HfNiGe (space group F-43m), neutral Ni vacancy, 24-atom cell
functional: DFT (PBEsol)
calculated highest occupied to lowest unoccupied eigenvalue gap: 0.141 eV

KAuCl2(100) slab (space group C2/m), t_film = 12.2 Å
functional: DFT (PBEsol)
ionization energy: 6.3 eV

Ta2VFe (space group P4/mmm)
functional: DFT (PBEsol)
formation energy: -0.1 eV/atom

half-Heusler VRuSb(110) slab (space group F-43m), t_film = 8.4 Å
functional: HISS
remark: doubtful: it includes the strain energy of another functional's geometry
surface energy per unit area: 1.9 J m-2

CoNi3Pt4 (space group I4/mmm)
functional: DFT (PBEsol)
average volume per atom: 13 Å^3/atom

Ba2AgAuO4 (space group P4/mmm)
functional: r2SCAN meta-GGA
average volume per atom: 18 Å^3/atom

Hf2ZrFe6Al3 (space group Immm)
functional: OFR2
near-Fermi-level density of states (DOS, window half-width ≈ 0.4 eV): 0.983 states/eV per atom
DOS spin polarization near EF: -56.77 %
largest single-site spin moment (m_max): 0.550 Bohr magnetons

YCo2Si2 (space group I4/mmm)
functional: TM
near-Fermi-level density of states (DOS, window half-width ≈ 0.4 eV): 0.575 states/eV per atom

ZrPt5Zn4(110) slab (space group P4/mmm), t_film = 8.2 Å
functional: vdW-DF3-opt2
near-Fermi-level density of states (DOS, window half-width ≈ 0.2 eV): 0.521 states/eV per atom

TiAuIn2 (space group P4/mmm), gallium atom occupying an indium lattice site, 1/16 substitution
functional: HSE06 hybrid DFT
energy of substitution: -0.2 eV

Mg2STe(110) slab (space group I-42d), t_film = 10.7 Å
functional: BLYP
ionization energy: 5.5 eV

NiHgF6 (space group R-3), platinum atom occupying a nickel lattice site, 1/4 substitution
functional: HSE06 hybrid DFT
calculated largest Eg near the Fermi energy: 2.257 eV
calculated highest occupied to lowest unoccupied eigenvalue gap: 2.257 eV